Computed values

ZrSi [Fm-3m, no. 225] (keeping the ZrAs lattice) was studied in SCAN, where its DOS within ~0.2 eV of E_F equals 0.225 states/eV per atom and its mean carrier speed at the Fermi energy equals 4.621 10⁵ m/s. Within LDA, hcp Cd [P63/mmc] is found to have a DOS within ~0.2 eV of E_F of 0.295 states/eV per atom and a mean carrier speed at the Fermi energy of 11.66 10⁵ m/s. Within PBE, NbTi3C4 [R-3m, no. 166] (-1% (0001) biaxial strain) is found to have a DOS within ~0.2 eV of E_F of 0.247 states/eV per atom. Within LDA, Mn2NiMgAl4 [Pmmm, no. 47] is found to have a DOS within ~0.2 eV of E_F of 0.496 states/eV per atom, a spin polarisation of the electronic states near the Fermi level of 12.92 % and a maximum local spin moment of 2.852 Bohr magnetons. Within r²SCAN, Co5Pd3 [Pm, no. 6] (+1% (100) biaxial strain) is found to have a DOS within ~0.2 eV of E_F of 0.699 states/eV per atom, a spin polarisation of the electronic states near the Fermi level of -60.09 % and a maximum local spin moment of 2.048 Bohr magnetons. Within WC, Na6CS [Pmmm, no. 47] is found to have a DOS within ~0.2 eV of E_F of 0.301 states/eV per atom. Mo2RuCoSi2 [Pmmm, no. 47] (+2.4% biaxial (001) strain at constant perpendicular cell length) was studied in PBE, where its DOS within ~0.2 eV of E_F equals 0.699 states/eV per atom, its strain energy per atom equals 23.16 meV/atom and its mean in-plane stress σ_∥ (positive = tensile) equals 9.416 GPa. In [I-43d] was studied in LDA, where its DOS within ~0.2 eV of E_F equals 0.529 states/eV per atom. rock-salt ZrN [Fm-3m] was studied in PBE, where its DOS within ~0.2 eV of E_F equals 0.337 states/eV per atom and its mean carrier speed at the Fermi energy equals 10.10 10⁵ m/s. Within r²SCAN, AgCu2Sn [P-6m2, no. 187] is found to have a DOS within ~0.2 eV of E_F of 0.337 states/eV per atom and a mean carrier speed at the Fermi energy of 9.119 10⁵ m/s. BaCdMn2O6 [P-6m2, no. 187] was studied in LDA (remark: doubtful), where its DOS within ~0.2 eV of E_F equals 0.156 states/eV per atom and its spin polarisation of the electronic states near the Fermi level equals 33.64 %. Li3AuCl4 [I4/mmm, no. 139] was studied in LDA (VWN), where its DOS within ~0.2 eV of E_F equals 0.087 states/eV per atom.